Relaxed structures from a DFT study of Cl substituting for Al at the coincidence interface of Al-terminated θ-CuAl2(001) with Ta-terminated WC-type TaN(0001)

They can include metastable forms and reference structures, such as a clean host or a free molecule. Learned potentials proposed many of the starting structures, and made any amorphous part.

A slab (Al61ClCu31N45Ta60), relaxed in r2SCAN with the first 48 atoms held:
198
Lattice="6.0007 6.0007 0 -12.0015 6.0007 0 0 0 35.52" pbc="T T F"
N 1.68 2.054 13.746
N -9.531 5.256 13.701
N -1.928 5.659 13.749
N 5.671 6.046 13.747
N -4.745 6.469 13.737
N -7.523 7.259 13.728
N -5.535 9.249 13.729
N -1.137 2.862 13.8
N -3.934 3.651 13.75
N 3.668 4.057 13.757
N -6.737 4.447 13.77
N 0.883 4.844 13.791
N 2.879 6.842 13.792
N 0.071 7.654 13.776
N -2.721 8.462 13.771
Ta -2.366 4.076 15.233
Ta -5.137 4.861 15.187
Ta -7.973 5.676 15.172
Ta -0.339 6.023 15.22
Ta -10.721 6.429 15.155
Ta -3.154 6.846 15.186
Ta 1.687 8.048 15.224
Ta -8.712 8.436 15.191
Ta -3.969 9.682 15.174
Ta -6.727 10.421 15.196
Ta -1.525 1.22 15.271
Ta 0.488 3.234 15.269
Ta 2.478 5.23 15.32
Ta -5.948 7.657 15.251
Ta -1.124 8.832 15.311
Cu -6.841 4.748 17.242
Cu -3.059 8.53 17.239
Cu -9.945 7.494 17.337
Cu -5.804 11.642 17.342
Cu -2.603 2.602 17.419
Cu -0.912 4.29 17.423
Al -4.739 3.614 17.632
Al -9.335 5.018 17.601
Al -1.927 6.425 17.613
Al -4.758 6.456 17.589
Al 0.818 6.852 17.598
Al -8.035 9.699 17.561
Al -7.471 7.071 17.698
Al -5.394 9.16 17.7
Al -0.283 1.967 17.804
Al 1.44 4.119 17.8
Al 3.557 6.237 17.795
Al -1.16 8.836 18.72
Ta -1.534 1.257 6.514
Ta 0.467 3.257 6.513
Ta -2.331 4.054 6.514
Ta -5.13 4.853 6.507
Ta 2.467 5.257 6.514
Ta -7.932 5.655 6.5
Ta -0.331 6.055 6.515
Ta -10.735 6.458 6.503
Ta -3.13 6.854 6.507
Ta -5.932 7.655 6.5
Ta 1.669 8.055 6.515
Ta -8.734 8.458 6.504
Ta -1.129 8.854 6.508
Ta -3.931 9.655 6.5
Ta -6.734 10.458 6.504
N 1.665 2.059 7.98
N -1.133 2.856 7.99
N -3.932 3.654 7.987
N 3.665 4.059 7.981
N -6.732 4.454 7.979
N 0.868 4.856 7.99
N -9.534 5.257 7.973
N -1.931 5.655 7.987
N 5.665 6.059 7.98
N -4.732 6.455 7.978
N 2.868 6.856 7.99
N -7.534 7.257 7.973
N 0.069 7.655 7.988
N -2.731 8.455 7.979
N -5.534 9.258 7.973
Ta -1.528 1.251 9.416
Ta 0.472 3.252 9.416
Ta -2.326 4.05 9.414
Ta -5.126 4.849 9.405
Ta 2.473 5.251 9.417
Ta -7.927 5.65 9.396
Ta -0.326 6.05 9.416
Ta -10.729 6.452 9.399
Ta -3.126 6.85 9.405
Ta -5.927 7.65 9.397
Ta 1.674 8.05 9.416
Ta -8.729 8.452 9.401
Ta -1.125 8.849 9.409
Ta -3.926 9.65 9.396
Ta -6.729 10.452 9.401
N -9.531 5.253 10.846
N 1.668 2.058 10.859
N -1.13 2.853 10.879
N -3.93 3.651 10.87
N 3.667 4.057 10.863
N -6.73 4.449 10.861
N 0.871 4.853 10.88
N -1.928 5.653 10.87
N 5.666 6.056 10.86
N -4.731 6.454 10.858
N 2.871 6.853 10.881
N -7.53 7.255 10.851
N 0.07 7.653 10.875
N -2.726 8.453 10.861
N -5.532 9.254 10.851
Ta -1.528 1.252 12.338
Ta 0.471 3.251 12.336
Ta -2.327 4.05 12.325
Ta -5.129 4.849 12.311
Ta 2.473 5.251 12.34
Ta -7.926 5.649 12.295
Ta -0.324 6.051 12.329
Ta -10.73 6.453 12.293
Ta -3.126 6.852 12.31
Ta -5.928 7.652 12.303
Ta 1.673 8.048 12.33
Ta -8.728 8.453 12.305
Ta -1.126 8.85 12.333
Ta -3.925 9.65 12.295
Ta -6.73 10.452 12.305
Cu -3.768 1.971 19.349
Cu -9.146 8.398 19.308
Cu -6.725 10.841 19.301
Cu -6.294 5.27 19.439
Cu -0.345 5.446 19.391
Cu -3.549 8.002 19.461
Al -2.303 3.957 19.882
Al -10.638 6.313 19.856
Al -1.497 1.156 20.384
Al 0.519 3.199 20.405
Al -7.38 7.212 20.644
Al -5.452 9.154 20.636
Al -2.679 10.34 20.607
Al -5.503 3.145 20.715
Al 3.391 4.295 20.676
Al -4.235 5.958 20.697
Al 1.552 6.113 20.722
Al -1.478 7.199 20.774
Cu -9.529 8.081 21.606
Cu -6.421 11.227 21.626
Cu -3.434 2.197 21.727
Cu -6.477 5.196 21.809
Cu -0.525 5.163 21.811
Cu -3.505 8.151 21.877
Al 0.402 1.284 22.745
Al -1.468 9.144 22.849
Al -7.435 9.155 22.808
Al -4.394 4.218 22.883
Al 1.533 4.194 22.919
Al -8.545 6.103 22.944
Al 3.481 6.153 22.919
Al -1.476 3.182 22.98
Al -5.553 7.248 23.004
Al 0.489 7.198 22.952
Al -2.537 6.127 23.084
Al -4.501 10.142 23.06
Cu -9.487 8.171 23.99
Cu -6.49 11.239 24.053
Cu -3.557 2.216 24.184
Cu -6.414 5.169 24.231
Cu -0.446 5.234 24.325
Cu -3.561 8.098 24.431
Cu -6.038 8.928 24.959
Al -10.49 6.263 25.071
Al -2.616 10.273 25.086
Al 3.609 4.092 25.188
Al -0.323 8.438 25.158
Al -1.422 1.164 25.252
Al 0.586 3.023 25.258
Al 1.729 6.042 25.338
Cu -1.947 3.672 25.532
Al -4.353 4.249 25.533
Al -7.878 7.036 25.539
Al -2.338 6.374 25.812
Al -5.164 6.801 25.979
Cu -6.633 4.76 26.634
Cu -5.945 11.043 26.582
Cu -3.421 1.977 26.714
Al -0.291 4.971 26.89
Cu -4.396 9.015 26.93
Al -2.006 8.778 27.33
Al -6.978 9.046 27.408
Al 2.109 3.76 27.489
Al -9.323 5.283 27.458
Al 3.95 5.83 27.535
Al 0.828 1.232 27.576
Al -1.27 2.566 27.819
Al -5.388 2.995 27.862
Al -2.98 4.528 27.881
Cu -8.827 7.609 27.997
Al 1.453 6.38 28.235
Al -6.736 6.502 28.282
Al -3.751 7.017 28.411
Al -1.12 6.734 28.726
Cl -5.36 6.609 30.143

A slab (Al62Cu31N45Ta60), relaxed in r2SCAN with the first 48 atoms held:
198
Lattice="6.0007 6.0007 0 -12.0015 6.0007 0 0 0 35.52" pbc="T T F"
N 1.68 2.054 13.746
N -9.531 5.256 13.701
N -1.928 5.659 13.749
N 5.671 6.046 13.747
N -4.745 6.469 13.737
N -7.523 7.259 13.728
N -5.535 9.249 13.729
N -1.137 2.862 13.8
N -3.934 3.651 13.75
N 3.668 4.057 13.757
N -6.737 4.447 13.77
N 0.883 4.844 13.791
N 2.879 6.842 13.792
N 0.071 7.654 13.776
N -2.721 8.462 13.771
Ta -2.366 4.076 15.233
Ta -5.137 4.861 15.187
Ta -7.973 5.676 15.172
Ta -0.339 6.023 15.22
Ta -10.721 6.429 15.155
Ta -3.154 6.846 15.186
Ta 1.687 8.048 15.224
Ta -8.712 8.436 15.191
Ta -3.969 9.682 15.174
Ta -6.727 10.421 15.196
Ta -1.525 1.22 15.271
Ta 0.488 3.234 15.269
Ta 2.478 5.23 15.32
Ta -5.948 7.657 15.251
Ta -1.124 8.832 15.311
Cu -6.841 4.748 17.242
Cu -3.059 8.53 17.239
Cu -9.945 7.494 17.337
Cu -5.804 11.642 17.342
Cu -2.603 2.602 17.419
Cu -0.912 4.29 17.423
Al -4.739 3.614 17.632
Al -9.335 5.018 17.601
Al -1.927 6.425 17.613
Al -4.758 6.456 17.589
Al 0.818 6.852 17.598
Al -8.035 9.699 17.561
Al -7.471 7.071 17.698
Al -5.394 9.16 17.7
Al -0.283 1.967 17.804
Al 1.44 4.119 17.8
Al 3.557 6.237 17.795
Al -1.16 8.836 18.72
Ta -1.534 1.257 6.514
Ta 0.467 3.257 6.514
Ta -2.331 4.054 6.514
Ta -5.13 4.853 6.507
Ta 2.467 5.257 6.514
Ta -7.932 5.655 6.5
Ta -0.331 6.055 6.515
Ta -10.735 6.457 6.503
Ta -3.13 6.854 6.507
Ta -5.932 7.655 6.5
Ta 1.669 8.055 6.515
Ta -8.734 8.458 6.504
Ta -1.129 8.854 6.508
Ta -3.931 9.655 6.5
Ta -6.734 10.458 6.504
N 1.665 2.059 7.98
N -1.133 2.856 7.99
N -3.932 3.654 7.987
N 3.665 4.059 7.981
N -6.732 4.454 7.979
N 0.868 4.856 7.99
N -9.534 5.257 7.973
N -1.931 5.655 7.987
N 5.665 6.059 7.98
N -4.732 6.455 7.978
N 2.867 6.856 7.99
N -7.534 7.257 7.973
N 0.069 7.655 7.988
N -2.731 8.455 7.979
N -5.534 9.258 7.974
Ta -1.528 1.251 9.416
Ta 0.472 3.252 9.416
Ta -2.326 4.049 9.415
Ta -5.126 4.849 9.405
Ta 2.473 5.251 9.417
Ta -7.927 5.65 9.396
Ta -0.326 6.05 9.416
Ta -10.729 6.452 9.399
Ta -3.126 6.85 9.405
Ta -5.927 7.65 9.397
Ta 1.674 8.05 9.416
Ta -8.729 8.452 9.401
Ta -1.125 8.849 9.409
Ta -3.927 9.65 9.396
Ta -6.729 10.452 9.401
N -9.531 5.253 10.846
N 1.668 2.058 10.859
N -1.13 2.853 10.879
N -3.93 3.651 10.87
N 3.667 4.057 10.863
N -6.73 4.449 10.861
N 0.871 4.853 10.88
N -1.928 5.653 10.87
N 5.666 6.056 10.86
N -4.731 6.454 10.858
N 2.87 6.853 10.881
N -7.53 7.255 10.851
N 0.07 7.653 10.875
N -2.726 8.454 10.862
N -5.532 9.254 10.851
Ta -1.528 1.252 12.337
Ta 0.471 3.251 12.337
Ta -2.327 4.05 12.325
Ta -5.129 4.849 12.311
Ta 2.473 5.251 12.34
Ta -7.926 5.649 12.295
Ta -0.324 6.051 12.329
Ta -10.73 6.453 12.294
Ta -3.126 6.852 12.311
Ta -5.928 7.652 12.303
Ta 1.673 8.048 12.33
Ta -8.728 8.453 12.305
Ta -1.126 8.85 12.333
Ta -3.925 9.65 12.296
Ta -6.73 10.452 12.306
Cu -9.138 8.389 19.307
Cu -6.719 10.831 19.305
Cu -3.772 1.977 19.358
Cu -0.336 5.448 19.378
Cu -6.286 5.259 19.453
Cu -3.552 7.99 19.455
Al -2.286 3.956 19.891
Al -10.63 6.304 19.86
Al -1.492 1.149 20.381
Al 0.535 3.198 20.393
Al -7.372 7.206 20.649
Al -2.668 10.329 20.608
Al -5.498 3.156 20.742
Al 3.399 4.274 20.688
Al -4.24 5.966 20.724
Al 1.562 6.096 20.715
Al -5.449 9.135 20.658
Al -1.473 7.197 20.764
Cu -9.529 8.068 21.607
Cu -6.417 11.219 21.626
Cu -3.425 2.195 21.732
Cu -0.531 5.147 21.798
Cu -6.456 5.208 21.842
Cu -3.487 8.171 21.878
Al 0.397 1.273 22.749
Al -7.431 9.121 22.822
Al -1.425 9.145 22.847
Al 1.5 4.162 22.914
Al -8.555 6.097 22.931
Al 3.461 6.132 22.915
Al 0.501 7.184 22.927
Al -1.484 3.173 23.006
Al -4.369 4.225 22.951
Al -2.521 6.158 23.049
Al -5.498 7.256 23.056
Al -4.513 10.102 23.107
Cu -9.502 8.143 24.002
Cu -6.526 11.222 24.036
Cu -3.545 2.156 24.176
Cu -6.42 5.19 24.276
Cu -0.524 5.232 24.346
Cu -3.449 8.095 24.522
Al -8.591 4.336 25.045
Cu -6.058 8.934 25.015
Al -10.526 6.22 25.069
Al -0.69 7.998 25.133
Al 0.516 2.985 25.226
Al 3.548 4.103 25.155
Al -1.475 1.111 25.303
Al 1.652 6.002 25.355
Cu -2.066 3.6 25.568
Al -4.63 3.977 25.606
Al -7.894 7.061 25.582
Al -2.577 6.11 25.846
Al -5.178 6.729 25.88
Cu -6.076 11.043 26.55
Cu -3.534 1.901 26.779
Cu -6.817 4.872 26.786
Al -0.414 4.888 26.886
Al -2.373 8.675 27.161
Cu -4.853 8.849 27.326
Al -9.579 5.133 27.431
Al 1.982 3.689 27.459
Al -7.311 9.241 27.501
Al 0.722 1.2 27.572
Al 3.808 5.833 27.58
Al 0.271 8.701 27.743
Al -1.385 2.508 27.922
Cu -8.921 7.478 27.908
Al -3.135 4.35 27.954
Al 1.299 6.261 28.281
Al -6.555 6.924 28.276
Al -3.875 6.891 28.533
Al -1.301 6.65 28.674
Al -5.484 4.811 29.183

A slab (Al61ClCu31N45Ta60), relaxed in r2SCAN with the first 48 atoms held:
198
Lattice="6.0007 6.0007 0 -12.0015 6.0007 0 0 0 35.52" pbc="T T F"
N 1.68 2.054 13.746
N -9.531 5.256 13.701
N -1.928 5.659 13.749
N 5.671 6.046 13.747
N -4.745 6.469 13.737
N -7.523 7.259 13.728
N -5.535 9.249 13.729
N -1.137 2.862 13.8
N -3.934 3.651 13.75
N 3.668 4.057 13.757
N -6.737 4.447 13.77
N 0.883 4.844 13.791
N 2.879 6.842 13.792
N 0.071 7.654 13.776
N -2.721 8.462 13.771
Ta -2.366 4.076 15.233
Ta -5.137 4.861 15.187
Ta -7.973 5.676 15.172
Ta -0.339 6.023 15.22
Ta -10.721 6.429 15.155
Ta -3.154 6.846 15.186
Ta 1.687 8.048 15.224
Ta -8.712 8.436 15.191
Ta -3.969 9.682 15.174
Ta -6.727 10.421 15.196
Ta -1.525 1.22 15.271
Ta 0.488 3.234 15.269
Ta 2.478 5.23 15.32
Ta -5.948 7.657 15.251
Ta -1.124 8.832 15.311
Cu -6.841 4.748 17.242
Cu -3.059 8.53 17.239
Cu -9.945 7.494 17.337
Cu -5.804 11.642 17.342
Cu -2.603 2.602 17.419
Cu -0.912 4.29 17.423
Al -4.739 3.614 17.632
Al -9.335 5.018 17.601
Al -1.927 6.425 17.613
Al -4.758 6.456 17.589
Al 0.818 6.852 17.598
Al -8.035 9.699 17.561
Al -7.471 7.071 17.698
Al -5.394 9.16 17.7
Al -0.283 1.967 17.804
Al 1.44 4.119 17.8
Al 3.557 6.237 17.795
Al -1.16 8.836 18.72
Ta -1.534 1.257 6.514
Ta 0.467 3.257 6.513
Ta -2.331 4.054 6.514
Ta -5.13 4.853 6.507
Ta 2.467 5.257 6.514
Ta -7.932 5.655 6.5
Ta -0.331 6.055 6.515
Ta -10.735 6.457 6.503
Ta -3.13 6.854 6.507
Ta -5.932 7.655 6.5
Ta 1.67 8.055 6.515
Ta -8.734 8.458 6.504
Ta -1.129 8.854 6.508
Ta -3.931 9.655 6.5
Ta -6.734 10.458 6.504
N 1.665 2.059 7.98
N -1.133 2.856 7.989
N -3.932 3.654 7.987
N 3.666 4.059 7.981
N -6.732 4.454 7.979
N 0.868 4.856 7.99
N -9.534 5.257 7.973
N -1.931 5.655 7.987
N 5.665 6.059 7.98
N -4.732 6.455 7.978
N 2.868 6.856 7.99
N -7.534 7.257 7.973
N 0.069 7.655 7.988
N -2.731 8.455 7.979
N -5.534 9.258 7.973
Ta -1.528 1.251 9.416
Ta 0.472 3.252 9.416
Ta -2.326 4.05 9.414
Ta -5.126 4.849 9.405
Ta 2.473 5.251 9.417
Ta -7.927 5.65 9.396
Ta -0.326 6.05 9.416
Ta -10.729 6.452 9.399
Ta -3.125 6.85 9.405
Ta -5.927 7.651 9.397
Ta 1.674 8.05 9.416
Ta -8.729 8.452 9.401
Ta -1.125 8.849 9.409
Ta -3.927 9.65 9.396
Ta -6.729 10.452 9.401
N -9.531 5.253 10.846
N 1.668 2.058 10.859
N -1.13 2.853 10.879
N -3.93 3.651 10.87
N 3.667 4.057 10.863
N -6.73 4.449 10.861
N 0.871 4.853 10.88
N -1.928 5.653 10.87
N 5.666 6.056 10.86
N -4.731 6.454 10.858
N 2.871 6.853 10.88
N -7.53 7.255 10.851
N 0.07 7.653 10.875
N -2.726 8.454 10.861
N -5.531 9.254 10.851
Ta -1.529 1.252 12.337
Ta 0.471 3.251 12.337
Ta -2.327 4.05 12.325
Ta -5.129 4.849 12.31
Ta 2.473 5.251 12.34
Ta -7.926 5.649 12.295
Ta -0.324 6.051 12.329
Ta -10.73 6.453 12.293
Ta -3.126 6.852 12.31
Ta -5.928 7.652 12.303
Ta 1.673 8.048 12.329
Ta -8.728 8.454 12.305
Ta -1.126 8.85 12.333
Ta -3.925 9.65 12.295
Ta -6.73 10.452 12.306
Cu -9.146 8.399 19.306
Cu -6.729 10.841 19.297
Cu -3.773 1.976 19.356
Cu -6.302 5.253 19.448
Cu -0.335 5.446 19.385
Cu -3.543 7.979 19.453
Al -2.278 3.937 19.878
Al -10.625 6.303 19.852
Al -1.507 1.158 20.376
Al 0.525 3.187 20.394
Al -7.391 7.201 20.638
Al -5.46 9.144 20.622
Al -2.686 10.33 20.591
Al -5.513 3.14 20.737
Al 3.374 4.306 20.661
Al -4.237 5.948 20.698
Al 1.53 6.132 20.75
Al -1.465 7.208 20.781
Cu -9.525 8.083 21.612
Cu -6.419 11.231 21.608
Cu -3.457 2.198 21.748
Cu -6.506 5.174 21.815
Cu -0.54 5.151 21.79
Cu -3.507 8.165 21.848
Al 0.405 1.287 22.744
Al -7.443 9.141 22.793
Al -4.384 4.239 22.902
Al 1.532 4.185 22.893
Al -8.591 6.064 22.919
Al 3.468 6.156 22.889
Al -1.483 3.181 22.977
Al -5.535 7.22 22.998
Al 0.459 7.19 23.033
Al -1.502 9.121 22.956
Al -2.535 6.149 23.058
Al -4.503 10.135 23.065
Cu -9.473 8.169 24.021
Cu -6.528 11.244 24.008
Cu -3.542 2.234 24.181
Cu -6.396 5.093 24.187
Cu -0.477 5.187 24.3
Cu -3.525 8.146 24.375
Cu -6.012 8.958 24.875
Al -10.546 6.249 25.055
Al -1.436 1.198 25.206
Al 0.572 3.043 25.17
Al 3.614 4.097 25.236
Al 1.701 6.006 25.332
Al -7.642 7.01 25.279
Al -2.614 10.302 25.255
Al -0.314 8.431 25.42
Cu -1.969 3.693 25.629
Al -4.312 4.328 25.634
Al -2.372 6.337 25.765
Al -5.067 6.916 26.017
Cu -6.524 4.964 26.548
Cu -6.262 11.105 26.509
Cu -3.594 2.065 26.6
Cu -9.38 7.899 26.741
Cu -4.393 9.225 26.769
Al -0.348 4.919 26.913
Al -6.938 8.902 27.331
Al 0.24 1.59 27.459
Al 2.101 4.081 27.488
Al -10.068 5.53 27.585
Al 3.87 6.154 27.614
Al -2.164 9.708 27.912
Al -5.361 3.163 27.991
Al -1.145 7.199 28.046
Al -1.892 2.935 28.123
Al -7.734 6.532 28.156
Al 1.341 6.529 28.163
Al -3.669 7.408 28.276
Al -5.436 5.596 28.831
Cl -2.271 3.681 30.096

A slab (Al62Cu31N45Ta60), relaxed in r2SCAN with the first 48 atoms held:
198
Lattice="6.0007 6.0007 0 -12.0015 6.0007 0 0 0 35.52" pbc="T T F"
N 1.68 2.054 13.746
N -9.531 5.256 13.701
N -1.928 5.659 13.749
N 5.671 6.046 13.747
N -4.745 6.469 13.737
N -7.523 7.259 13.728
N -5.535 9.249 13.729
N -1.137 2.862 13.8
N -3.934 3.651 13.75
N 3.668 4.057 13.757
N -6.737 4.447 13.77
N 0.883 4.844 13.791
N 2.879 6.842 13.792
N 0.071 7.654 13.776
N -2.721 8.462 13.771
Ta -2.366 4.076 15.233
Ta -5.137 4.861 15.187
Ta -7.973 5.676 15.172
Ta -0.339 6.023 15.22
Ta -10.721 6.429 15.155
Ta -3.154 6.846 15.186
Ta 1.687 8.048 15.224
Ta -8.712 8.436 15.191
Ta -3.969 9.682 15.174
Ta -6.727 10.421 15.196
Ta -1.525 1.22 15.271
Ta 0.488 3.234 15.269
Ta 2.478 5.23 15.32
Ta -5.948 7.657 15.251
Ta -1.124 8.832 15.311
Cu -6.841 4.748 17.242
Cu -3.059 8.53 17.239
Cu -9.945 7.494 17.337
Cu -5.804 11.642 17.342
Cu -2.603 2.602 17.419
Cu -0.912 4.29 17.423
Al -4.739 3.614 17.632
Al -9.335 5.018 17.601
Al -1.927 6.425 17.613
Al -4.758 6.456 17.589
Al 0.818 6.852 17.598
Al -8.035 9.699 17.561
Al -7.471 7.071 17.698
Al -5.394 9.16 17.7
Al -0.283 1.967 17.804
Al 1.44 4.119 17.8
Al 3.557 6.237 17.795
Al -1.16 8.836 18.72
Ta -1.534 1.257 6.513
Ta 0.467 3.257 6.513
Ta -2.331 4.054 6.514
Ta -5.13 4.853 6.507
Ta 2.467 5.257 6.514
Ta -7.932 5.655 6.5
Ta -0.331 6.055 6.515
Ta -10.735 6.458 6.503
Ta -3.13 6.854 6.507
Ta -5.932 7.655 6.5
Ta 1.669 8.055 6.515
Ta -8.734 8.458 6.504
Ta -1.129 8.854 6.508
Ta -3.931 9.655 6.5
Ta -6.734 10.458 6.504
N 1.665 2.059 7.98
N -1.133 2.856 7.989
N -3.932 3.654 7.987
N 3.665 4.059 7.981
N -6.732 4.454 7.979
N 0.868 4.856 7.99
N -9.534 5.257 7.973
N -1.931 5.655 7.987
N 5.665 6.059 7.98
N -4.732 6.455 7.978
N 2.867 6.856 7.99
N -7.534 7.258 7.973
N 0.069 7.655 7.988
N -2.731 8.455 7.979
N -5.534 9.258 7.973
Ta -1.528 1.251 9.416
Ta 0.472 3.252 9.415
Ta -2.326 4.05 9.414
Ta -5.126 4.849 9.405
Ta 2.473 5.251 9.417
Ta -7.927 5.65 9.396
Ta -0.326 6.05 9.416
Ta -10.729 6.452 9.399
Ta -3.126 6.85 9.405
Ta -5.927 7.65 9.397
Ta 1.674 8.05 9.416
Ta -8.729 8.452 9.401
Ta -1.125 8.849 9.409
Ta -3.927 9.65 9.396
Ta -6.729 10.452 9.401
N -9.531 5.253 10.846
N 1.668 2.058 10.859
N -1.131 2.853 10.879
N -3.93 3.651 10.87
N 3.667 4.057 10.863
N -6.73 4.449 10.861
N 0.871 4.853 10.88
N -1.928 5.653 10.87
N 5.666 6.056 10.86
N -4.731 6.454 10.858
N 2.87 6.853 10.88
N -7.53 7.255 10.851
N 0.07 7.653 10.875
N -2.726 8.454 10.861
N -5.532 9.254 10.851
Ta -1.529 1.252 12.337
Ta 0.471 3.251 12.336
Ta -2.327 4.05 12.325
Ta -5.129 4.849 12.311
Ta 2.473 5.251 12.34
Ta -7.926 5.649 12.295
Ta -0.324 6.051 12.329
Ta -10.731 6.454 12.293
Ta -3.126 6.852 12.31
Ta -5.928 7.652 12.303
Ta 1.673 8.048 12.33
Ta -8.728 8.453 12.304
Ta -1.126 8.851 12.333
Ta -3.925 9.65 12.295
Ta -6.73 10.452 12.305
Cu -9.137 8.392 19.298
Cu -6.724 10.832 19.296
Cu -3.79 1.972 19.356
Cu -6.269 5.258 19.448
Cu -0.342 5.468 19.371
Cu -3.539 7.963 19.465
Al -2.285 3.94 19.874
Al -10.62 6.291 19.866
Al -1.507 1.147 20.366
Al 0.53 3.197 20.37
Al -7.365 7.218 20.632
Al -5.443 9.143 20.642
Al -2.658 10.312 20.623
Al 3.372 4.3 20.657
Al -5.509 3.164 20.776
Al -4.235 5.945 20.767
Al 1.506 6.131 20.767
Al -1.469 7.216 20.798
Cu -9.525 8.074 21.592
Cu -6.426 11.22 21.61
Cu -3.452 2.197 21.722
Cu -0.581 5.122 21.765
Cu -6.487 5.207 21.821
Cu -3.494 8.177 21.891
Al 0.408 1.26 22.723
Al -7.432 9.129 22.792
Al 1.48 4.155 22.868
Al -8.568 6.111 22.916
Al 3.447 6.117 22.881
Al -1.507 3.137 22.972
Al -4.397 4.245 23.048
Al -5.497 7.245 23.049
Al 0.391 7.158 23.043
Al -1.447 9.145 22.958
Al -2.549 6.154 23.075
Al -4.521 10.124 23.095
Cu -9.49 8.162 23.988
Cu -6.528 11.237 24.011
Cu -3.555 2.119 24.117
Cu -6.468 5.224 24.233
Cu -0.552 5.131 24.292
Cu -3.491 8.159 24.511
Cu -6.099 8.95 25.002
Al 0.475 2.957 25.103
Al 3.56 4.145 25.129
Al -8.628 4.396 25.064
Al -10.564 6.277 25.093
Al -5.664 2.995 25.16
Al -1.532 1.107 25.288
Al 1.58 5.954 25.316
Cu -2.133 3.596 25.522
Al -7.887 7.049 25.576
Al -2.355 6.285 25.771
Al -5.129 6.7 25.781
Cu -6.182 11.125 26.549
Cu -3.735 1.953 26.613
Cu -6.648 4.778 26.701
Al -0.445 4.739 26.878
Al -3.941 4.466 27.035
Al -2.37 8.723 27.066
Cu -4.882 8.893 27.248
Al 2.014 3.788 27.352
Al -9.715 5.214 27.449
Al 0.417 1.486 27.512
Al -7.337 9.245 27.494
Al 3.846 6.034 27.693
Cu -9.098 7.545 27.834
Al 0.198 8.73 27.965
Al -1.894 2.787 28.103
Al 1.276 6.279 28.137
Al -6.754 6.822 28.219
Al -3.971 6.87 28.319
Al -1.346 6.643 28.502
Al -5.47 4.889 29.373
Al -2.867 4.761 29.624
